Computed values

formula; symmetry; case; method; mean distance to the nearest neighbour [Å]; distance between the film's outermost nuclei [Å]; shortest distance between two atoms [Å]
(100) tetragonal KNaCdSnS4 surface; No. 82; 10.5 Å thick; HSE06; 2.551; 9.753; 2.316
TiCoGe2; P4/nmm; (100) surface, 9.2 Å film; r²SCAN; 2.446; 7.870; 2.250
(110) tetragonal FeRhAl2 surface; No. 123; 6.2 Å thick; r²SCAN; 2.472; 4.480; 2.402
(100) tetragonal SrZnRhSn2 surface; No. 129; 6.9 Å thick; r²SCAN; 2.778; 4.821; 2.586